Computed values

magnesium silver indium selenide Mg₂AgInSe₄ (I4̄2m, no. 121), substitutional Au impurity at the Mg site, x_Au = 10%
functional: DFT-r2SCAN
lattice constant a: 6.104 Å
lattice constant c: 11.64 Å
mean distance from the doped site to its 4 nearest neighbours: 2.590 Å
change in volume per atom: -0.156 %

strontium gallium antimonide SrGaSb (Pnma, no. 62), (010) surface, 9.7 Å slab
functional: DFT-HSE06
ionization potential: 3.70 eV

Au5In2 (C2/c)
functional: HISS
calculated band gap: 0.00 eV

Ni2BiSbO8 (Imm2)
functional: CHGNet 0.3.0 (machine-learned potential)
volume: 11.7 Å³/atom

intermetallic Nb₃WMn₈ (P3m1, no. 156), substitutional Cu impurity at the Mn site (site 2 of 4), site fraction 1/24
functional: WC
remark: doubtful: it includes the strain energy of another functional's geometry
substitution energy: 0.60 eV

Sc₆CN₂ (C2/m, no. 12)
functional: DFT (LDA)
remark: doubtful: it includes the strain energy of another functional's geometry
formation energy: -1.24 eV/atom

Se(111) slab (Pm3̄m, no. 221), 12.9 Å slab
functional: r2SCAN+D3(BJ)-ATM
work function: 5.20 eV
expt.: Se (phase not stated): work function 5.9 eV (clean surface in vacuum)

intermetallic W₂Co₃Ni₃ (R32, no. 155)
functional: MACE-MPA-0 (machine-learned potential)
formation energy: -0.01 eV/atom

calcium silver gallium nitride Ca₂AgGaN (P2₁/m, no. 11), (010) surface, 5.4 Å slab
functional: DFT-r2SCAN
surface energy: 1.02 J/m2

BaPdGe3 (I4mm), (100) surface, 9.1 Å film
functional: MACE-MPA-0 (machine-learned potential)
surface energy: 0.62 J/m2

ordered CdS₀.₂₅Te₀.₇₅ (P4̄3m, no. 215)
functional: PET-OMat-S (machine-learned potential)
volume: 33.6 Å³/atom

ordered Zr₀.₂₅Ti₁.₇₅C (Pm, no. 6), neutral C vacancy (site 1 of 3), 36 atoms per supercell, pure elements as reference
functional: DFT-PBEsol
formation energy: 2.84 eV